Computed values

m-hafnia, (H_i–Mg_Hf) defect complex, ground-state structure at each charge state q
functional: DD-r2SCAN
remark: the pair may not be bound; not checked against measurements
lowest eigenvalue of the elastic dipole tensor in charge state -3, with the Fermi level at the VBM (positive for lattice expansion): -1.5 eV
intermediate principal value of the force dipole tensor (elastic dipole, positive for dilation of the crystal) in the -3 charge state, EF at the valence band top: 5.8 eV
largest eigenvalue of the defect force-dipole tensor at charge -3, with the Fermi level at the valence band edge (positive when the defect expands the lattice): 20.0 eV